the electron-attachment-induced fragmentation of vapor-phase WCl2Br3 into WCl2Br2⁻ and neutral Br was studied in B2GP-PLYP-D3(BJ)//ωB97X-D3(BJ) (remark: not checked against measurements), where its thermodynamic threshold energy at 0 K equals 0.16 eV.